| formula | space group | method | result |
|---|---|---|---|
| Ca$_{5}$Mg$_{19}$Si$_{12}$ | P$\bar{6}$2m | r2SCAN meta-GGA | Si 3p orbital occupancy per atom 4.5; Si 3p-band center vs. E$_{F}$ (occupied states) -2.22 eV |
| YPd$_{9}$Sn$_{2}$ | P4/mmm | r2SCAN meta-GGA | Sn 5p orbital occupancy per atom 2.3; Sn 5p-band center vs. E$_{F}$ (occupied states) -4.36 eV |
| Y$_{5}$Ru | P4/mmm | r2SCAN meta-GGA | Y 4d orbital occupancy per atom 2.0; Y 4d-band center vs. E$_{F}$ (occupied states) -1.31 eV; Ru 4d orbital occupancy per atom 7.5; Ru 4d-band center vs. E$_{F}$ (occupied states) -2.01 eV |
| ScVCo$_{2}$Sb$_{2}$ | Pmn2$_{1}$ | r2SCAN meta-GGA | Sc 3d orbital occupancy per atom 2.0; occupied Sc 3d band centre relative to the VBM -1.84 eV; V 3d orbital occupancy per atom 3.9; occupied V 3d band centre relative to the VBM -1.68 eV; Co 3d orbital occupancy per atom 8.1; occupied Co 3d band centre relative to the VBM -1.51 eV |
| Mg$_{5}$Al$_{2}$Sb$_{6}$ | Pbam | r2SCAN+rVV10 | Al 3p orbital occupancy per atom 2.0; Sb 5s orbital occupancy per atom 1.7; Sb 5s-band center vs. E$_{F}$ (occupied states) -9.56 eV; Sb 5p orbital occupancy per atom 4.3; Sb 5p-band center vs. E$_{F}$ (occupied states) -2.86 eV |
| Mg$_{3}$NiRu$_{2}$Sn$_{3}$ | P$\bar{6}$2m | r2SCAN meta-GGA | Sn 5p orbital occupancy per atom 3.1; Sn 5p-band center vs. E$_{F}$ (occupied states) -3.42 eV |
| ZnTaNbO$_{6}$ | P2$_{1}$2$_{1}$2 | r2SCAN meta-GGA | Zn 3d orbital occupancy per atom 9.9; occupied Zn 3d band centre relative to the VBM -3.82 eV; Ta 5d orbital occupancy per atom 2.3; occupied Ta 5d band centre relative to the VBM -3.62 eV; Nb 4d orbital occupancy per atom 2.5; occupied Nb 4d band centre relative to the VBM -3.63 eV |
| MgNi$_{2}$Ga$_{5}$ | Immm | r2SCAN meta-GGA | Ni 3d orbital occupancy per atom 8.9; Ni 3d-band center vs. E$_{F}$ (occupied states) -2.18 eV; Ga 4s orbital occupancy per atom 1.1; Ga 4s-band center vs. E$_{F}$ (occupied states) -6.63 eV; Ga 4p orbital occupancy per atom 2.3; Ga 4p-band center vs. E$_{F}$ (occupied states) -4.11 eV |
| K$_{6}$OBr$_{2}$Cl$_{2}$ | C2/m | r2SCAN+rVV10 | Cl 3p orbital occupancy per atom 5.8; occupied Cl 3p band centre relative to the VBM -3.52 eV |
| C$_{26}$H$_{10}$F$_{2}$N$_{4}$S$_{2}$ | P$\bar{1}$ | r2SCAN+rVV10 | C 2p orbital occupancy per atom 2.6; occupied C 2p band centre relative to the VBM -5.36 eV; H 1s orbital occupancy per atom 0.7; occupied H 1s band centre relative to the VBM -6.09 eV; N 2p orbital occupancy per atom 3.5; occupied N 2p band centre relative to the VBM -3.89 eV |
| ThFe$_{2}$Ge$_{2}$ | I4/mmm | r2SCAN meta-GGA | Ge 4s orbital occupancy per atom 1.3; Ge 4s-band center vs. E$_{F}$ (occupied states) -9.42 eV; Ge 4p orbital occupancy per atom 3.1; Ge 4p-band center vs. E$_{F}$ (occupied states) -3.47 eV |
| Pd$_{6}$CuBi | P4/mmm | r2SCAN meta-GGA | Bi 6p orbital occupancy per atom 2.9; Bi 6p-band center vs. E$_{F}$ (occupied states) -4.48 eV |
| ZnCr2GeO6 | R3 | r2SCAN+U | Zn 3d orbital occupancy per atom 9.9; occupied Zn 3d band centre relative to the VBM -4.98 eV; Cr 3d orbital occupancy per atom 4.1; occupied Cr 3d band centre relative to the VBM -2.22 eV; Ge 4s orbital occupancy per atom 0.6; occupied Ge 4s band centre relative to the VBM -8.08 eV |
| Ca$_{3}$Ag$_{4}$ | R$\bar{3}$ | r2SCAN meta-GGA | Ag 4d orbital occupancy per atom 9.9; Ag 4d-band center vs. E$_{F}$ (occupied states) -5.09 eV |
| CaPtAl$_{2}$ | R3m | r2SCAN meta-GGA | Pt 5d orbital occupancy per atom 9.1; Pt 5d-band center vs. E$_{F}$ (occupied states) -4.06 eV; Al 3p orbital occupancy per atom 2.5; Al 3p-band center vs. E$_{F}$ (occupied states) -3.05 eV |
| Fr$_{2}$KYI$_{6}$ | Fm$\bar{3}$m | r2SCAN+rVV10 | K 3p orbital occupancy per atom 6.0; occupied K 3p band centre relative to the VBM -12.60 eV; Y 4d orbital occupancy per atom 1.8; I 5p orbital occupancy per atom 5.5; occupied I 5p band centre relative to the VBM -1.06 eV |